MgLa12Al3 (space group P4/mmm), neutral La vacancy (site 4 of 5), 32-atom cell; r2SCAN-L; density of states within about 0.4 eV of the Fermi level 1.288 states/eV per atom
ordered VMn2Ge0.5Si0.5 (space group P4/mmm); vdW-DF-cx; density of states within about 0.4 eV of the Fermi level 0.808 states/eV per atom; spin polarisation near the Fermi level -15.49 %; largest spin moment on one atom 0.267 μB
HfNi2Si2 (space group I4/mmm), Au substituting for Hf, 1 in 5; optPBE-vdW; density of states within about 0.4 eV of the Fermi level 0.538 states/eV per atom
fergusonite LuNbO4 (space group C2/c); HSE; calculated band gap 5.1 eV
Ti2CuH2 (space group I4/mmm), Ni-for-Cu substitution, on 1 of 5 sublattice sites; r²SCAN; substitution energy -0.3 eV
AlSe (aluminium monoselenide) (space group P63mc), Br-for-Se substitution (site 4 of 4), on 1 of 24 sublattice sites; rVV10; substitution energy 0.9 eV
wurtzite indium monoarsenide (space group P63mc), Ti-for-In substitution, on 1 of 18 sublattice sites; optPBE-vdW (remark: doubtful: it includes the strain energy of another functional's geometry); substitution energy -0.2 eV
Ba2Sr3Al5Sn (space group P-6m2), Ga-for-Al substitution (3-fold site), on 1 of 20 sublattice sites; HSE12s (remark: doubtful); density of states within about 0.4 eV of the Fermi level 0.286 states/eV per atom
Rb4IrO4(010) slab (space group C2/m), slab thickness = 6.5 Å; r²SCAN; surface energy 0.5 J/m2
NbWSi2C4(11-20) slab (space group P3m1), slab thickness = 4.7 Å; PET-OMat-S (machine-learned potential); surface energy 1.9 J/m2
Cs2AgNbS4 (space group P-1), Cd-for-Ag substitution, on 1 of 4 sublattice sites; r2SCAN+rVV10 (remark: doubtful: it includes the strain energy of another functional's geometry); substitution energy 0.7 eV
BaSrPbS4 (space group P21/m); r²SCAN; mean distance from Pb to its 4 nearest neighbours 2.471 Å
ZrS3 (zirconium trisulphide) (space group P21/m), sheet, 2 layers thick; LDA; ionization energy 6.1 eV
CrIr3 (space group Pm-3m), Mn-for-Ir substitution, on 1 of 24 sublattice sites; GGA-PBEsol (remark: doubtful); density of states within about 0.4 eV of the Fermi level 0.771 states/eV per atom; spin polarisation near the Fermi level 36.00 %; net spin moment of the cell 7.587 μB; largest spin moment on one atom 2.327 μB
Nb5Au2 (space group I4/mmm); HSE12; density of states within about 0.4 eV of the Fermi level 0.673 states/eV per atom
MgCu2-type NdPt2, Y-for-Nd substitution, on 1 of 8 sublattice sites; GGA-PBEsol; net spin moment of the cell 23 μB; largest spin moment on one atom 3.090 μB
Ti8C6SbAs (space group P2/m); PET-MAD-S 1.6 (machine-learned potential); shear modulus (Hill average) 112.7 GPa; Young's modulus (Hill average) 281.1 GPa; highest zone-centre vibration of the computed cell 666.8 cm⁻¹; energy of mixing from Ti4C3As and Ti4C3Sb in the R-3m structure 12.77 meV/atom; Poisson's ratio (Hill average) 0.247; longitudinal speed of sound in a polycrystal 7.772 km/s
SrCu3Ge2 (space group C2/m); r²SCAN; formation energy -0.3 eV/atom
AsS (arsenic(II) sulfide) (space group C2/m), Br-for-S substitution, on 1 of 24 sublattice sites; vdW-DF2; density of states within about 0.4 eV of the Fermi level 0.163 states/eV per atom
Ti3TaW4 (space group Cmm2), (100) surface, 7.9 Å film; HISS; density of states within about 0.2 eV of the Fermi level 0.694 states/eV per atom
Ba3Au2Zn2P4 (space group P-3m1); HSE; density of states within about 0.4 eV of the Fermi level 0.096 states/eV per atom
LiNbO3-type zinc metagermanate; PBEsol+D3(BJ); calculated widest gap near the Fermi level 1.760 eV; calculated gap between filled and empty levels 1.760 eV
Y5SiTe5 (space group C2/m); BEEF-vdW; density of states within about 0.4 eV of the Fermi level 0.261 states/eV per atom
CaPd2Sn (space group P63/mmc), Zn-for-Sn substitution, on 1 of 8 sublattice sites; HSE; substitution energy 0.6 eV
Pt2Si3 (space group P63/mmc); r2SCAN+rVV10; density of states within about 0.4 eV of the Fermi level 0.245 states/eV per atom
HfZrMoRh (space group P4mm), neutral Hf vacancy, 32 atoms/cell; BEEF-vdW; density of states within about 0.4 eV of the Fermi level 0.839 states/eV per atom
Zr4RuRh(101) slab (space group P4/mmm), slab thickness = 12.5 Å; PET-OMAD-S (machine-learned potential); surface energy 2.0 J/m2
TaNbAu (space group Ima2); LDA (remark: doubtful: it includes the strain energy of another functional's geometry); formation energy 0.1 eV/atom
CaCu2GeSe4(100) slab (space group I-42m), slab thickness = 15.2 Å; HSE12s; calculated band gap 2.0 eV
full-Heusler Co2FeAl, Ge-for-Al substitution, on 1 of 8 sublattice sites; HSE; net spin moment of the cell 41.02 μB; largest spin moment on one atom 3.184 μB
Au4Ag (space group I4/mmm), neutral native Ag interstitial, Ag-rich limit, 25-atom supercell; GGA-PBEsol; formation energy 3.9 eV
rhombohedral bismuth iron oxide (space group R3c), Mn-for-Fe substitution, on 1 of 6 sublattice sites; GGA-PBEsol; substitution energy -0.9 eV